Compound, Symmetry, Functional, Result
orthorhombic Sr3SiAs4, Pnma, r²SCAN+rVV10, distance to the next valence band 0.00 eV
rhombohedral Ba2MgB2O6, R-3m, GW (G₀W₀@r²SCAN), computed band gap 7.67 eV
tetragonal NaPaAs2O8, I-4m2, r²SCAN shifted to the HSE06 gap, refractive index at long wavelengths 1.89; electronic permittivity 3.59; refractive index at 589 nm 1.94; birefringence at long wavelengths 0.133; birefringence at 589 nm 0.146; Abbe number 28
C15H8OCl4, P1, r²SCAN+rVV10, "electrons per atom (filled shells, Cl 3p) 5.0; band centre from the valence band top (filled shells, Cl 3p) -3.53 eV"
La2IrCu3, Fmmm, r2SCAN meta-GGA, resistivity times mean free path along worst axis 24.6 ×10⁻¹⁶ Ω m²
orthorhombic Al8Ag3Y3, Immm, r2SCAN meta-GGA, volume 19.3 Å³/atom
Ti3ICl7, Cm, r²SCAN+U+rVV10, electron mass (along b) 2.7 m_e; electron mass (along a) 7.0 m_e
orthorhombic Bi3Ba2, Immm, r²SCAN+rVV10, states at the Fermi level per eV per atom of its element (Ba 5d) 0.22; states at the Fermi level per eV per atom of its element (Bi 6s) 0.039; states at the Fermi level per eV per atom of its element (Bi 6p) 0.54
Pr2Pt3Si5, Ibam, r2SCAN meta-GGA, states at the Fermi level per eV per atom of its element (Pr 5d) 0.28; states at the Fermi level per eV per atom of its element (Pt 5d) 0.15; states at the Fermi level per eV per atom of its element (Si 3p) 0.17
hexagonal RhVAs, P-62m, r2SCAN meta-GGA, states at the Fermi level per eV per atom of its element (V 3d) 0.28; states at the Fermi level per eV per atom of its element (Rh 4d) 0.13; states at the Fermi level per eV per atom of its element (As 4s) 0.007; states at the Fermi level per eV per atom of its element (As 4p) 0.029
tetragonal Cu4Ni15Ta, P4/mmm, r2SCAN meta-GGA, states at the Fermi level 0.73 per eV per atom
LuOsB2, Pnma, r2SCAN meta-GGA, mean Bader charge (Lu) 1.65 e; mean Bader charge (Os) -0.58 e; mean Bader charge (B) -0.54 e